The (10-11) surface plane of ScPt3Ga3 (R-3, No. 148) (11.0-Å-thick slab) was studied in r2SCAN+rVV10, where its electronic density of states near the Fermi level (within about 0.2 eV) equals 0.370 states/eV per atom.
The (010) surface plane of ScMoB2 (Amm2, No. 38) (4.9-Å-thick slab) was studied in rev-vdW-DF2, where its electronic density of states near the Fermi level (within about 0.2 eV) equals 0.956 states/eV per atom.